- ZrHf3N4 (Imm2, no. 44), (100)-oriented surface, t_film = 7.8 Å: DFT (LDA) DOS within ~0.2 eV of E_F 0.563 states/eV per atom
- Co2MoNb3 (Fmm2, no. 42), (110)-oriented surface, t_film = 4.2 Å: DFT-PBEsol DOS within ~0.2 eV of E_F 1.192 states/eV per atom